Calculated properties

With r2SCAN meta-GGA, we obtain for Al9Mg2Ca3 (Immm) (remark: metallic, and in good metals electrons carry most of the heat) a ratio of bulk to shear moduli (K/G) of 1.70, a compressional wave velocity of 6.60 km/s, a vt of 3.79 km/s, an average elastic wave velocity vm of 4.21 km/s, a Debye characteristic temperature of 453 K and a κ_min of 1.0 W/mK.
Calculations on CoY2Ca (P4/mmm) with r2SCAN meta-GGA yield an Y 4d PDOS per atom integrated over occupied states of 2.2, a centre of gravity of the occupied Y 4d states with respect to the Fermi energy of -1.40 eV, a Co 3d PDOS per atom integrated over occupied states of 7.8 and a centre of gravity of the occupied Co 3d states with respect to the Fermi energy of -1.96 eV.